Computed values

We ran PBEsol on Ni lattice sites left vacant at random in nickel monosilicide (#62) (defect-to-lattice-site ratio 6.2:100, corresponding to 12% of the nickel positions) (remark: a cell changed shape, which a film might not allow) and found that its minimum Ni–Ni nearest-neighbor distance is 2.52 Å, its minimum Ni–Si nearest-neighbor distance is 2.21 Å and its minimum Si–Si nearest-neighbor distance is 2.41 Å.
When amorphous NiSi2 (melt-quenched) is calculated with PBEsol (remark: a learned potential made the glass), the shortest Ni–Ni nearest-neighbor distance is 2.38 Å, the shortest Ni–Si nearest-neighbor distance is 2.17 Å and the shortest Si–Si nearest-neighbor distance is 2.30 Å.
We ran PBEsol on anti-site disordering in Ni$_{2}$Al$_{3}$ (#164) (degree of long-range order η = 0.90, 1 for perfect order, 0 for a random alloy) and found that its minimum Ni–Ni nearest-neighbor distance is 2.39 Å, its minimum Ni–Al nearest-neighbor distance is 2.28 Å and its minimum Al–Al nearest-neighbor distance is 2.48 Å.